First-principles data

Calculations on monoclinic Be2 Br3 I1 (space group Cm) with GW (G0W0 from PBEsol) yield a calculated electronic band gap of 7.00 eV.
Calculations on an atomically thin sheet of titanium(IV) selenide (2L, θ = 180°, Se atop Se) with PBE+D3(BJ) yield a calculated electronic band gap of 0.00 eV.
With revPBE+D3(BJ), we obtain for tetragonal Hg1 In1 Na1 Sr1 (space group P4/nmm) (periodic 1/1 multilayer) a calculated electronic band gap of 0.00 eV.
With HSE06@PBE, we obtain for rhombohedral Mo1 S1 Te1 (space group R3m) a calculated electronic band gap of 0.73 eV.
Experimentally, GaN (F-43m) has a band gap of 3.3 eV (zincblende, 0 K, direct). With PBEsol0, we obtain for cubic gallium mononitride a calculated electronic band gap of 3.47 eV.
With DFT (PBEsol), we obtain for tetragonal yttrium oxide chloride (space group P4/nmm) a calculated electronic band gap of 4.74 eV.
In experiments on InGaO3 (β-Ga2O3 type, C2/m), the band gap is 3.3 eV (approximate). With DFT (PBE), we obtain for InGaO3 (space group R3c) a calculated electronic band gap of 1.77 eV.
Calculations on tetragonal Nb1 O8 Ta1 V2 (space group P-4m2) (periodic 1/1 multilayer) with r2SCAN meta-GGA yield a calculated electronic band gap of 0.00 eV.
Measurements on AlLaO3 (R-3c) find a band gap of 5.6 eV (perovskite). Calculations on rhombohedral AlLaO3 with GW (G0W0 from PBE) yield a calculated electronic band gap of 5.83 eV.
Calculations on an atomically thin sheet of Nb1 S1 Se1 (double layer, interlayer rotation 180°, Se at the S top site) with rSCAN yield a calculated electronic band gap of 0.00 eV.
With DFT-LDA, we obtain for trigonal Ga1 In1 P1 Sb1 (space group P3m1) a calculated electronic band gap of 0.00 eV.
Experimentally, WS2 (P63/mmc) has a band gap of 1.35 eV (indirect). Calculations on hexagonal tungsten(IV) sulfide (space group P63/mmc) with HSE06@PBE yield a calculated electronic band gap of 1.35 eV.
With HSE06 hybrid DFT, we obtain for CuAgGa2O4 (space group P3m1) (1 + 1 superlattice) a calculated electronic band gap of 0.00 eV.
Experimentally, Ba0.5Sr0.5TiO3 (alloy, Pm-3m) has an optical gap of 3.2 eV (film, spin-coated at 8000 rpm on Si, annealed at 850 C, Tauc plot from reflectance). Calculations on orthorhombic BST 50/50 (space group Pmma) (periodic 2/2 multilayer) with HSE03 yield a calculated electronic band gap of 2.98 eV.
With PBE+D3(BJ), we obtain for trigonal Ge1 Se4 V1 (space group P-3m1) (periodic 2/2 multilayer) a calculated electronic band gap of 0.00 eV.
With HSE06@PBE, we obtain for trigonal Br3 I3 Mg1 Sn2 (space group P31m) (periodic 1/1 multilayer) a calculated electronic band gap of 2.22 eV.
With PBE0@PBE, we obtain for an atomically thin sheet of Bi1 Sb1 Se2 Te1 (2L, θ = 180°, Se atop Se) a calculated electronic band gap of 1.80 eV.
Calculations on trigonal C1 Ta1 V1 (space group P3m1) with r2SCAN meta-GGA yield a calculated electronic band gap of 0.00 eV.
With GLLB-SC, we obtain for an atomically thin sheet of cadmium diiodide (2L, θ = 180°, I aligned over a deeper I atom) a calculated electronic band gap of 3.61 eV.
With DFT-LDA, we obtain for orthorhombic K2 Pt1 Se2 (space group Immm) a calculated electronic band gap of 0.84 eV.
Calculations on Na2Bi2S3Se (space group Imm2) with mBJ yield a calculated electronic band gap of 1.21 eV.
Calculations on tetragonal Co1 Pt1 Si2 (space group P4mm) with r2SCAN meta-GGA yield a calculated electronic band gap of 0.00 eV.
Calculations on tetragonal Al2 As1 Sb1 (space group P-4m2) (periodic 2/2 multilayer) with HSE06@PBE yield a calculated electronic band gap of 1.75 eV.
Calculations on PdRuFe4 (space group Cmmm) (1 + 1 superlattice) with DFT (PBEsol) yield a calculated electronic band gap of 0.00 eV.